| Compound | Case | Theory | Remark | +2/+1 transition energy with respect to the valence-band top of monoclinic ZrO₂ [eV] |
|---|---|---|---|---|
| an O vacancy near the interface of monoclinic ZrO2(001) on amorphous SiO2 | 3.5 Å into the monoclinic ZrO2 from interface 2, at a site bonded to 3 Zr | HISS | one site in one model; the defect moves or rebonds away from this site; a nearby site is lower; a lower state of another sort isn't counted; the same calculation in HSE06 missed its lab check | 4.70 |